{"compound": "Pb2SeTe", "space_group": "R-3m", "system": "(11-20) surface, 8.9 Å film", "method": "GGA-PBE", "EA [eV]": 3.8}
{"compound": "strontium hydride bromide", "space_group": "#129", "system": "(1 0 0)-oriented surface, t_film = 12.5 Å", "method": "r²SCAN", "EA [eV]": 1.1}
{"compound": "InGaPAs", "space_group": "R3m", "system": "(11-20) surface, 10.3 Å film", "method": "GGA-PBE", "EA [eV]": 4.1}
{"compound": "wurtzite GaAs", "space_group": "P63mc", "system": "(10-10) surface, 10.3 Å film", "method": "HSE06@PBE", "EA [eV]": 3.5, "expt.": "GaAs (F-43m): electron affinity 4.07 eV (300 K)"}